Computed values

PBE run on orthorhombic Ag1 Au2 Cu1 Sn2 (Immm, #71), biaxial ε∥ = +1%, (010) plane finished: volume = 20.0 Å³/atom